Calculated properties

Al₃Sc (Pm3̄m), randomly distributed substitutional W on Al sites, 12.0 per 100 lattice sites, or 16% of the Al sites / LDA on PBEsol geometries / Fermi-level DOS per atom: 0.48 states/(eV atom)
reaction SiH3CH3* → CH3* + SiH3* on Si-terminated MnP-type RhSi(011) (axes b < a < c) precovered with 10.1 F per nm², 1.58 nm² cell / harmonic transition-state theory on RPBE//rev-vdW-DF2 (remark: the layer has a lower arrangement that the search missed; the saddle has no imaginary mode on a rigid slab; the surface itself rearranges; counts from the reactant's rearranged layer; the top may be too high, as its layer is in a higher form than the reactant's; may include a further rebuilding of the surface) / log10 of the probability of reaction per impinging gas molecule at 300 °C, provided the layer does not block it: -22.8
ScF3(100) at its fivefold site, ligand transfer F* + Sn(acac)2 → acac* + SnF(acac), which hands acac to a top Sc atom (originally bonded to 5 F), 1.62 nm² cell / ωB97M-V//r2SCAN+rVV10 (remark: r2SCAN+rVV10 missed its lab check on barriers; a higher saddle may lie on the way; a lower path may exist; the saddle covers only a later part of the step; the saddle covers only part of the step) / reverse barrier from the adsorbed products: 0.36 eV
the reaction HMe-amd* → Me-amd* + H* on Co(0001), HMe-amd: N,N'-dimethylacetamidine, Me-amd: N,N'-dimethylacetamidinate / optB88-vdW//rev-vdW-DF2 (remark: not checked against measurements) / reaction energy E_rxn, non-interacting separate adsorbates: -0.43 eV